Computed values

formula	symmetry	theory	result
SrIn2S4	Fddd, No. 70	HSE06, on r2SCAN's cells	dE_g/d(ln V) (HSE06) -1.51 eV; pressure coefficient dE_g/dp of the HSE06 bandgap 41 meV per GPa
Rb2AgNbS4	I-4, No. 82	HSE06 under pressure (with r2SCAN's cells and pressures)	dE_g/d(ln V) (HSE06) 2.39 eV; dE_g/d ln V of the lowest direct gap (HSE06) 2.52 eV